A C atom (bonded to 2 O and C) of intact adsorbed CF3COOH on fluorinated monoclinic HfO2(-111), with 18.3 F per nm² (coverage 0.76 per nm²) was studied in r2SCAN+rVV10 (remark: the surface is metastable, as it has a lower form; a bond of the surface opens), where its d_min(C–O) equals 1.23 Å, its length of the longest carbon–oxygen bond equals 1.28 Å, its C-C bond distance equals 1.55 Å and its height relative to the topmost heavy atom of the surface before adsorption equals 1.1 Å.